DFT results

InPd [Pm-3m, #221], under biaxial strain of -2% in the (111) plane
functional: PET-MAD-S 1.6 (machine-learned potential)
energy relative to the unstrained cell: 9.156 meV/atom
mean in-plane stress, positive in tension: -4.170 GPa

ScGaWO6 [P-31c]
functional: r2SCAN+D3(BJ)-ATM
electron effective mass: 1.22 electron masses

3R-tungsten disulfide [R3m, #160], strained +1.5% in shear between [1-100] and [11-20]
functional: PET-OMAD-S+D3(BJ) (machine-learned potential)
energy relative to the unstrained cell: 1.172 meV/atom
shear stress: 1.506 GPa

Li₂NaBrI₂ [I4/mmm, #139]
functional: DD-r2SCANH
calculated band gap: 6.42 eV

Al3PSb2 [P3m1]
functional: LDA
volume: 25.7 Å³ per atom

GaTiSc₂C [P4/mmm, #123]
functional: PBEsol
lowest optical phonon at the zone centre (negative if imaginary): 127.2 cm⁻¹

Zr₄CO₃ [P2/m, #10]
functional: r2SCAN
formation energy: -2.30 eV per atom

Cd₂MgS₂Te [P3m1, #156]
functional: DSH
calculated band gap: 1.47 eV

CuInSe₂ [R-3m, #166], using the YCuSe₂ cell parameters
functional: rev-vdW-DF2
remark: doubtful: the pseudopotential, basis or grid may have caused an error
lowest optical phonon at the zone centre (negative if imaginary): 87.83 cm⁻¹

SrIrGe3 [Fmm2]
functional: PET-OMAD-S (machine-learned potential)
volume: 19.9 Å³ per atom

CaMgO₂ [Pmmn, #59]
functional: PBEsol
shear modulus (Hill average): 89.39 GPa
Young's modulus (Hill average): 218.9 GPa
Poisson's ratio (Hill average): 0.225
longitudinal speed of sound in a polycrystal: 8.512 km/s
transverse speed of sound in a polycrystal: 5.074 km/s

BiRuZrLi [F-43m, #216]
functional: r2SCAN
density: 9.700 g/cm³
mean distance to the nearest neighbour: 2.831 Å
lattice constant a: 6.539 Å
mean distance from the Bi site to its 8 nearest neighbours: 2.831 Å

Cs2SrF4 [I4/mmm], +1% biaxial strain in the (001) plane
functional: PBEsol+D3(BJ)
remark: without LO-TO splitting
highest zone-center phonon: 408 cm⁻¹

AuAg₃CsRbP₂ [Cm, #8]
functional: N12
remark: doubtful: it includes the strain energy of another functional's geometry
formation energy: -0.16 eV per atom

InSc₆N₇ [I4/mmm, #139]
functional: HSE06
calculated band gap: 1.09 eV

iron monosilicide [Pm-3m, #221], under biaxial strain of +2% in the (111) plane
functional: LAK
remark: doubtful
mean Fermi velocity: 1.913 10⁵ m/s